First-principles data

Within r2SCAN + Landauer transport, Ag at the (10-13)[1-210] symmetric tilt grain boundary in hcp Ru (dopant on Ru site, 1.5 dopant atoms/nm²) (remark: this method missed its lab check on pure metals' clean boundaries; may not be converged) is found to have a ΔRA relative to the clean boundary of 0.079 fΩ m², an AR of 0.397 fΩ m², a mean electron reflection probability of 41.2 % and a Landauer conductance per unit cross-sectional area of 1.036 ×10¹⁵ S/m².
interstitial H atom in the vicinity of the a-La2O3/a-SiO2 interface (amorphous La2O3 layer, 4.0 Å away from interface 1, bonded to 1 oxygen when the charge is +2 and to 2 lanthanum when it is -1) was studied in r2SCAN (remark: one site in one model; the glass itself may hold the carrier; not converged with the cell's size; its depth differs with its charge; the same calculation in HSE06 missed its lab check), where its +2/+1 CTL referenced to the VBM of amorphous La2O3 equals 0.22 eV.
H2 adsorbed on the Al-terminated Al3Ti(110) surface pre-covered by 11.4 Cl nm⁻² (supercell area of 1.4 nm²) was studied in rev-vdW-DF2 (remark: the surface itself rearranges; an adsorbed state may be short-lived; the layer has a lower arrangement that the search missed; may include a further rebuilding of the surface), where its H-H bond length of the adsorbed species equals 0.75 Å.
Within HSE06, Ca on Y's site next to Zr on Y's site in cubic Y2O3 (Ia-3) (charge +1, spin 1/2, on the Y site with 6 O at a mean 2.28 Å and the Y site with 6 O at a mean 2.28 Å, about C1 symmetry, nucleus: O with 4 Y at 2.26 to 2.35 Å, 2.83 Å from the atom with the most spin) is found to have an a_iso(¹⁷O) of -8.46 MHz, an axial component of the ¹⁷O hyperfine tensor, (A∥ − A_iso)/2 of -11.7 MHz, a ¹⁷O quadrupolar coupling constant CQ of -1.66 MHz, a η_EFG of 0.25, a site spin magnetisation (Voronoi-cell integration) of 0.068 electrons and an integrated s spin density inside the atomic PAW sphere of 0.002 electrons.
a single Ta atom on free-standing 1L 1H-MoS2 with one S vacancy in the upper face at ε = +6% (biaxial tension) (adatom binding site reached from the lower side) was studied in r2SCAN+rVV10, where its electrons lost by Ta according to Bader charge analysis equals 1.15 e, its local magnetic moment on the Ta atom from Hirshfeld partitioning equals 0.01 μ_B, its net spin moment equals 1 μ_B, its nearest-neighbor Ta–S distance equals 2.45 Å and its nearest-neighbor Ta–Mo distance equals 2.55 Å.
cobalt aluminide (Pm-3m) (under [100] uniaxial compressive stress) was studied in r2SCAN (remark: run without spin, though a magnetic state lies lower at the highest stress; past the first instability in r2SCAN), where its min. Co-Co distance at max. stress (neighbors defined at zero strain) equals 1.97 Å, its length of the longest original Co–Co bond at the stress maximum equals 3.28 Å, its min. Al-Al distance at max. stress (neighbors defined at zero strain) equals 1.97 Å, its length of the longest original Al–Al bond at the stress maximum equals 3.28 Å, its minimum Co–Al distance at maximum stress among atoms that are neighbors in the unstrained crystal equals 2.52 Å and its maximum Co–Al bond length at peak stress (bonds as defined in the unstrained crystal) equals 2.52 Å.
Within r2SCAN+rVV10//rev-vdW-DF2, Si2Cl6 adsorbed on Si-terminated Mo3Si(110) precovered with 14.8 O per nm² (1.35 nm² cell) (remark: the same calculation in rev-vdW-DF2 missed its lab check on clean surfaces; the surface itself rearranges; the layer rearranges into a lower form than its reference; the layer has a lower arrangement that the search missed; it binds differently on the clean surface) is found to have an adsorption energy relative to that on the clean surface (positive = destabilized) of 0.25 eV.
Within HSE06, Ca on Al's site next to Hf on Al's site in alpha-Al2O3 (R-3c) (charge +2, spin 1, about C1 symmetry, nucleus: Ca with 6 O at 2.06 to 2.38 Å, part of the defect, 4.13 Å from the atom with the most spin) is found to have a ⁴³Ca nuclear quadrupole coupling constant of 4.59 MHz, a η_EFG of 0.86, a site spin magnetisation (Voronoi-cell integration) of 0.030 electrons, an integrated s spin density inside the atomic PAW sphere of 0.008 electrons, a PAW-sphere p spin population of the atom of 0.010 electrons and a d contribution to the site's PAW-sphere spin magnetisation of 0.018 electrons.
The reaction O-Ta(NMe2)4* + N2H4 → O-Ta(NMe2)3(NHNH2)* + HNMe2 (co-reactant's ligand exchange; following O-H* + Ta(NMe2)5 → O-Ta(NMe2)4* + HNMe2; the grafted Ta is bonded to one O of the surface) on low-cristobalite SiO2(101) carrying 4.9 single (Q³) SiOH groups per 100 Å² (cell area 1.63 nm²) was studied in r2SCAN+rVV10 (remark: the saddle covers only a later part of the step), where its change in outward electric dipole moment per cell on forming the activated complex from the unreacted surface equals 0.57 e Å.
the gas-phase ion-pair formation e⁻ + PtCl2(CO)2 → PtCl(CO)2⁺ + Cl⁻ + e⁻ was studied in CCSD(T)//ωB97X-D3(BJ) (remark: not checked against measurements), where its thermodynamic threshold (T = 0 K) equals 8.23 eV.
a single B atom inserted into amorphous TiN (mean of per-cell values, not corrected for tunneling) was studied in RPBE + harmonic transition-state theory on rescaled r2SCAN geometries and vibrations (remark: not checked against measurements; the glass itself settled at a site, which makes this unsure; a most stable site has a host atom moved to another place, and a lower one may have been missed; an unconverged hop may be higher; for H in metallic glasses such barriers are mostly above the measured ones; a learned potential made the glass; may be off by several orders of magnitude), where its log10 diff. coeff. (m²/s) at 25 °C equals -46.0, its log10 diff. coeff. (m²/s) at 100 °C equals -38.1 and its log10 diff. coeff. (m²/s) at 400 °C equals -24.2.
Within HSE06 on r2SCAN+rVV10 geometries, B1-phase GaN with Mg occupying 8.33% and Sn occupying 8.33% of cation sites (fully relaxed, single Ga40Mg4Sn4N48 SQS) (remark: the same calculation in r2SCAN+rVV10 missed its lab check) is found to have an energy difference from the wurtzite phase, E − E_wurtzite of 775.7 meV per formula unit.
An O atom (bonded to 1 In and 3 Zn; 3.12 Å from the defect) at interstitial H (charge +1; as a hydroxyl; nearest metals Zn at 2.4 Å, Ga at 2.7 Å, Zn at 2.8 Å, Ga at 2.8 Å and Zn at 2.9 Å) in amorphous InGaZnO4 of low density (5.53 g/cm³) was studied in LAK on r2SCAN geometries (remark: such values missed their lab check; a learned potential made the glass), where its oxygen-17 quadrupolar coupling C_Q equals 2.85 MHz.
a regular near-interface Si-N bond for nitrided SiO2 on polar-face 4H-SiC (1.6 Å into the amorphous SiO2 from interface 1, the Si face, (0001), of 4H-SiC against nitrided SiO2, total charge 0, reaction: Si-N + H2 → Si-H + H-N) was studied in r2SCAN + harmonic transition-state theory (remark: one path at one site in one model; may include a change elsewhere in the stack; only H's modes are counted; no tunnelling; not checked against measurements), where its forward kinetic isotope effect, kH/kD, at 125 °C equals 1.5, its forward kinetic isotope effect, kH/kD, at 400 °C equals 1.8, its ratio of reverse rate constants for H and D, kr(H)/kr(D), at 125 °C equals 4.4 and its ratio of reverse rate constants for H and D, kr(H)/kr(D), at 400 °C equals 2.5.
A Ti atom (bonded to 4 N at 2.05 to 2.11 Å and 1 O at 2.23 Å; bonded to the added N; in the electrode's outer plane) at interstitial N (1.4 Å outside the electrode's outer plane) in a stack of m-HfO2(001) with TiN(111) top and bottom electrodes was studied in LAK ΔSCF on r2SCAN geometries (remark: atoms' shifts narrowly missed their lab check; one small model of the interface), where its Ti 2p3/2 CEBE (zero at EF, scale calibrated to one measured line) equals 454.58 eV and its Ti 2p core-level shift (CLS) referenced to the mean binding energy within the electrode in the absence of the defect equals -0.51 eV.
Within LAK on r2SCAN geometries, an O atom (bonded to 2 In and 2 Zn; 3.29 Å from the defect) at an O vacancy holding one H (charge +1; as H on metal; the missing O was bonded to 2 In and 2 Zn; nearest metals Zn at 1.9 Å, In at 2.1 Å, In at 2.2 Å, Zn at 2.7 Å and Zn at 3.4 Å) in In-Zn-O in the amorphous phase (In:Zn at. ratio 1:2) (remark: such values missed their lab check; a learned potential made the glass; includes a lasting rearrangement of the glass) is found to have an oxygen-17 quadrupolar coupling C_Q of 2.20 MHz.
An O atom (bonded to 1 In, 1 Ga and 1 Zn at 1.84 to 2.10 Å) in a-In–Ga–Zn–O with cation ratio In:Ga:Zn = 1:3:6 (defect-free, melt-quenched sample 7) was studied in r2SCAN (remark: such values missed their lab check; a learned potential made the glass), where its oxygen-17 quadrupolar coupling C_Q equals 4.75 MHz and its quadrupolar asymmetry equals 0.16.
A Ga atom (neighbours O at 1.79, 1.80, 1.88 and 1.90 Å; nearest metal Ga at 3.12 Å; 2.42 Å from the defect) at interstitial H (charge +1; as a hydroxyl; nearest metals Ga at 2.4 Å, Ga at 2.5 Å, Zn at 2.9 Å, In at 3.1 Å and Ga at 3.2 Å) in a-In–Ga–Zn–O with cation ratio In:Ga:Zn = 1:2:1 was studied in LAK on r2SCAN geometries (remark: such values missed their lab check; a learned potential made the glass), where its gallium-71 quadrupolar coupling C_Q equals 14.8 MHz and its quadrupolar asymmetry equals 0.85.
An O atom (bonded to 2 In and 2 Zn; 2.50 Å from the defect) at interstitial H (charge -1; as H on metal; nearest metals Zn at 1.6 Å, Zn at 1.6 Å, In at 2.9 Å, In at 2.9 Å and In at 3.2 Å) in In-Zn-O in the amorphous phase (In:Zn at. ratio 1:1) was studied in r2SCAN (remark: such values missed their lab check; a learned potential made the glass; usually not the lowest form at this charge; includes a lasting rearrangement of the glass), where its oxygen-17 quadrupolar coupling C_Q equals 4.25 MHz and its quadrupolar asymmetry equals 0.74.
Within r2SCAN, interstitial Br in W (Pm-3n) (under 1 bar of Br2, if no compound forms) (remark: not checked against measurements) is found to have a log10 of the bromine solubility (atoms per host atom) at 100 °C of -130.2, a log10 of the bromine solubility (atoms per host atom) at 400 °C of -74.6 and a log10 of the bromine solubility (atoms per host atom) at 800 °C of -48.7.
The band of the antisymmetric C-H stretch of CH3 bonded to Pt (4 modes per cell) at the reacting site after the step Pt(MeCp)Me3 → Pt(MeCp)Me2* + Me* on clean Ir(111) (1.0 nm² surface cell) was studied in r2SCAN+rVV10 (remark: other bonds also changed, which the equation doesn't show; the product may have lower forms), where its average bond length for the stretching mode equals 1.092 Å and its interatomic force constant along the bond axis, from the Cartesian Hessian equals 30.5 eV/Å².
Within r2SCAN, F at the O position in orthorhombic perovskite PZO (Pbam) (4g site, 2 × Zr + 1 × Pb at avg. 2.21 Å) is found to have a r_min(F–Zr), charge state q = +1 of 2.21 Å, an off-center distance of the F dopant, charge state +1 of 0.20 Å, a r_min(F–Zr), charge state q = -1 of 2.22 Å and an off-center distance of the F dopant, charge state -1 of 1.26 Å.
One HF molecule in OSG (SiCOH) with a Si-CH2-Si to Si-O-Si ratio of 1:3 (Si32C16O48H32 cell) (at one cell's bottleneck, in a ring of 11 Si, 5 C and 6 O atoms, centred 1.52 Å from the nearest atom of the undisturbed glass, closest contact F to H 2.17 Å) was studied in rev-vdW-DF2 on r2SCAN+rVV10 geometries (remark: not checked against measurements; the glass is a bond-switching model), where its Ea for permeation (highest transition state on the easiest route through the glass vs. the free gas) equals -0.04 eV and its diffusion activation energy ED (maximum along the most favourable pathway through the glass, measured from the most stable site) equals 0.50 eV.
the reaction Mo((CH3)3CN)2(NH)* → Mo((CH3)3CNH)((CH3)3CN)N* on Mo/N-terminated β-Mo2N(001) was studied in harmonic transition-state theory on optB88-vdW//rev-vdW-DF2 (remark: the same calculation in rev-vdW-DF2 missed its lab check on barriers), where its log10 of the forward rate constant in s⁻¹ at 200 °C equals -3.1, its log10 of the forward rate constant in s⁻¹ at 300 °C equals -0.2, its log10 of the forward rate constant in s⁻¹ at 400 °C equals 1.8 and its log10(k_rev/s⁻¹) at 300 °C equals 1.0.